First-principles data

Ti3Sb (titanium antimonide) (Pm-3n, cubic), -2.4% uniaxial strain parallel to [001] / SevenNet-0 (machine-learned potential) / strain energy: 3.726 meV per atom / tension-positive uniaxial stress: -2.768 GPa
In2GaAl3P2N4 (P1), +3.6% biaxial strain in the (001) plane, other dimensions held / DFT (PBE) / strain energy: 32.11 meV per atom / average in-plane stress (tensile positive): 8.832 GPa